First-principles data

With rev-vdW-DF2//r2SCAN+rVV10, we obtain for the etch step (*Si)2(*SiCl)SiCl + Br2(g) → (*Si)2SiBrCl + *SiBrCl (Br2 breaking the Si-Si dimer bond) on dimerized Si(100)-(2×1) with one terminal Si-Cl bond per dimer atom (simulation cell of 1.18 nm²) (remark: not checked against measurements) an adsorption energy before reaction (negative if bound) of -0.21 eV.